Simulation summary

[DFT-PBEsol] Ga3N2As (space group Imm2), (100) slab, thickness t = 3.4 Å: ionization potential = 5.60 eV
[DFT-PBE] RhCo (space group P-6m2): density of states within about 0.2 eV of the Fermi energy = 1.120 states/eV per atom, avg. Fermi velocity v_F = 3.594 10⁵ m/s, electron spin polarization in an energy window around E_F = -12.70 %, largest local spin magnetic moment μ_spin = 1.870 Bohr magnetons
[rev-vdW-DF2] CdCl2-type nickel(II) chloride, biaxially strained by -2% in the (0001) plane: largest local spin magnetic moment μ_spin = 1.414 Bohr magnetons; vs measured: unstrained NiCl2 (CdCl2 type, R-3m): ordered moment = 2.11 μB (for Ni)
[DFT-PBE] ordered In0.6Al0.2Ga0.2As0.2Sb0.8 (space group Cm): mixing enthalpy with respect to Cm In3Al2AsSb4 and Cm In3Ga2AsSb4 = -5.447 meV atom⁻¹
[HSE06@PBE] Ge2SSe (space group P21/m), sheet, 2 layers: electron affinity (EA) = 3.33 eV
[DFT-r2SCAN] CsAg3S2 (space group C2/m), (100) slab, thickness t = 21.9 Å: electron affinity (EA) = 3.39 eV
[PBE+D3(BJ)] L10 AuCu, (110) slab, thickness t = 12.1 Å: work function = 4.86 eV
[DFT-PBEsol] AlBNP (space group Cm), (010) slab, thickness t = 4.6 Å: specific surface energy = 1.06 J/m^2
[DFT-PBEsol] GaAlInP3 (space group P3m1), (11-20) surface, 9.9 Å film: electron affinity (EA) = 4.43 eV
[HSE06@PBE] sodium tetrafluoroaurate (NaAuF4) (space group I4/mcm), Sn_Au, 1 out of 4 (remark: doubtful): calculated maximum bandgap in the neighbourhood of the Fermi energy = 2.567 eV
[DFT-r2SCAN] ordered Sc0.75Al0.25N (space group R-3m), Sn_Al, 1 out of 4: unit cell dimension a = 3.135 Å, c = 30.71 Å, ⟨d_NN⟩ (dopant site, 6-fold coordination) = 2.193 Å, atomic volume change ΔΩ/Ω_0 = 2.129 %
[DFT-PBE] IrPt3GeSi3 (space group Pm), Ga_Pt (next to 1 Ge, 2 Ir, 2 Pt and 5 Si), doped with 16.7% gallium: density of states within about 0.4 eV of the Fermi energy = 0.290 states/eV per atom